| compound | system | functional | remark | adsorbed-product state energy with respect to the isolated reactants [eV] | reaction energy including product desorption, relative to the separated reactants [eV] |
|---|---|---|---|---|---|
| a-Si3N4 with 4.3 NH2/nm² and 4.3 NH/nm² | reaction N-H* + Hf(NEtMe)4 → N-Hf(NEtMe)3* + HNEtMe (Hf(NEtMe)4 = tetrakis(ethylmethylamido)hafnium) at a full inhibitor layer of acetylacetone (enol) (bound by Hacac + NH2* → C5H7O2* + NH3; 3.4 per nm²), less one molecule per cell,, cell footprint 1.16 nm² | ωB97M-V//r2SCAN+rVV10 | not checked against measurements; its edge-sharing tetrahedra may be unusually reactive; one patch of a glass that a learned potential made; the slab has a lower form | 1.16 | 1.02 |